Computed values

Formula, Symmetry, Case, Functional, Result, experiment
CuScO2, Pna21, on the lattice of CuGaO2, LMBJ, calculated band gap 1.87 eV, unstrained CuScO2 (phase not stated): band gap 3.5 eV
IrNiCu, #107, -, LDA, density of states within about 0.2 eV of the Fermi level 1.234 states/eV per atom; mean Fermi velocity 2.725 10⁵ m/s, -
MgPd4Zn2Ga, #123, -, HSE06, density of states within about 0.2 eV of the Fermi level 0.236 states/eV per atom, -
MoTa3, #71, at 8 GPa, r²SCAN, lattice constant a 3.202 Å; lattice constant b 4.584 Å; lattice constant c 9.145 Å; density 15.80 g/cm³; mean distance to the nearest neighbour 2.733 Å; mean distance from the Mo site to its 8 nearest neighbours 2.754 Å, -